Compound	Symmetry	Case	Theory	Remark	Work function Φ [eV]
(010) Cu2NiSc3 surface	Cmmm	20.2 Å film	LDA	-	3.69
(100) AlCu3Pt4 surface	C2/m	5.9 Å film	HSE06	-	5.02
(010) AuSbSn3 surface	P21/c	8.9 Å film	PBEsol	-	4.15
(001) trinickel aluminide surface	Pmmn	12.8 Å film	HSEsol	-	4.87
(100) MoTa3 surface	I4/mmm	6.9 Å film	r2SCAN+SOC	-	4.80
Co4Ni	-	(110) thin film, about 8 Å thick ({210} on the underlying cubic axes), with Ru for the outermost Co	mBEEF	-	4.26
(11-20) BaRh2Zn surface	R-3m	6.6 Å film	HSEsol	-	3.20
Pt2Ag3	I4/mmm	(001) surface, 10.3 Å film	HSE06	-	4.27
(001) CaIn2Pd surface	Cmcm	15.5 Å film	HSE06	-	4.07
kotulskite (palladium monotelluride)	P63/mmc	(11-20) surface plane, 10.4 Å film	HSE12s	-	4.81
(101) LaP2Ru2 surface	I4/mmm	3.8 Å film	r²SCAN	-	4.40
Mg4FeRh5	P4/mmm	(101) surface, 6.0 Å film	PBEsol	-	3.89
(110) Al3NbRh2 surface	P4/mmm	10.4 Å film	rev-vdW-DF2	-	4.75
(110) CoGaMnRh surface	F-43m	8.2 Å film	r²SCAN	-	4.75
(110) Al3NiPtRh surface	P4mm	6.2 Å film	r²SCAN	-	4.89
(100) InLaY2 surface	I-4m2	7.1 Å film	vdW-DF-cx	-	2.22
(010) Mn2S4Ti surface	Cm	6.4 Å film	LDA	-	5.23
(100) MoW6 surface	I4/mmm	6.3 Å film	r²SCAN	doubtful: the cells may differ in a second way, such as a distortion that only some of them made, so their differences needn't come from the stated change	4.03
(0001) dihafnium selenide surface	P63/mmc	12.2 Å film	HSE06	-	4.09
(110) GaMn2V surface	Fm-3m	4.1 Å film	PBEsol	doubtful	4.61
Au4InMgSc2	-	(11-20) thin film, about 12 Å thick ({110} on the underlying cubic axes)	r²SCAN	-	4.02
Fe5Ga	Cmmm	(100) surface, 7.8 Å film	HSE06	-	4.54
(010) MoNbW3 surface	Fmm2	9.0 Å film	PBEsol	-	4.76
CrRh4	-	(110) film, about 13 Å thick ({210} on the underlying cubic axes), with Ir for the outermost Rh	r²SCAN	doubtful	4.87